First-principles data

1. dissociation of gaseous Ru(CO)3(PH3) into Ru(CO)3 and PH3: r2SCAN-D4//ωB97X-D3(BJ) (remark: not checked against measurements) bond dissociation energy at 0 K 1.60 eV
2. gas-phase dissociation Rh(acac) → Rh + acac, acac: acetylacetonato: ωB97M-V//ωB97X-D3(BJ) (remark: not checked against measurements; a ground state's spin is unsure; spin-contaminated; an atom's spin-orbit lowering may be too small) bond dissociation energy at 0 K 3.46 eV
3. the gas-phase dissociation Nb(NtBu)(OH)2 → Nb(NtBu)(OH) + OH: ωB97M-V//ωB97X-D3(BJ) (remark: not checked against measurements; a ground state's spin is unsure) bond dissociation energy at 0 K 5.38 eV
4. the gas-phase dissociation Ru(O2CH)3 → Ru(O2CH)2 + O2CH: PBE0-D3(BJ)//ωB97X-D3(BJ) (remark: not checked against measurements) bond dissociation energy at 0 K 3.14 eV
5. reaction TiCl3I(g) → TiCl3(g) + I(g): ωB97M-V//ωB97X-D3(BJ) (remark: not checked against measurements; unsure, as CCSD(T) disagrees) bond dissociation energy at 0 K 2.02 eV
6. the gas-phase dissociation SiFClBrI → SiFClI + Br: CCSD(T)//ωB97X-D3(BJ) (remark: not checked against measurements) bond dissociation energy at 0 K 3.90 eV
7. reaction CF2Br(g) → CF2(g) + Br(g): r2SCAN-D4//ωB97X-D3(BJ) (remark: not checked against measurements) bond dissociation energy at 0 K 1.83 eV
8. CdCl → Cd + Cl (gas phase): PBE0-D3(BJ)//ωB97X-D3(BJ) (remark: not checked against measurements) bond dissociation energy at 0 K 2.01 eV
9. reaction SiFClBr(g) → SiClBr(g) + F(g): ωB97M-V//ωB97X-D3(BJ) (remark: not checked against measurements) bond dissociation energy at 0 K 4.49 eV
10. gas-phase dissociation SnMe2(OH)2 → SnMe(OH)2 + CH3: B2GP-PLYP-D3(BJ)//ωB97X-D3(BJ) (remark: not checked against measurements) bond dissociation energy at 0 K 2.84 eV
11. gas-phase dissociation Rh(thd)(CO) → Rh(thd) + CO, thd: 2,2,6,6-tetramethyl-3,5-heptanedionato: PBE0-D3(BJ)//ωB97X-D3(BJ) (remark: not checked against measurements; a ground state's spin is unsure) bond dissociation energy at 0 K 2.41 eV
12. the gas-phase dissociation Mo(cod)(CO)2 → Mo(CO)2 + cod, cod: 1,5-cyclooctadiene: ωB97M-V//ωB97X-D3(BJ) (remark: not checked against measurements; a ground state's spin is unsure) bond dissociation energy at 0 K 2.85 eV